Calculated properties

We ran r2SCAN on ordered Zr0.5Ti0.5Ir (P4/mmm, no. 123) and found that its field gradient Vzz (Zr) is -6.14 ×10²¹ V/m², its field gradient's asymmetry (Zr) is 0.00, its quadrupole coupling size (Zr) is 26.1 MHz, its highest NQR line (Zr) is 7.84 MHz, its field gradient Vzz (Ti) is 0.97 ×10²¹ V/m² and its field gradient's asymmetry (Ti) is 0.00.
When BaMgSe3Sr (Pnma, no. 62) is calculated with r²SCAN+rVV10, the distance to the next valence band is 0.01 eV.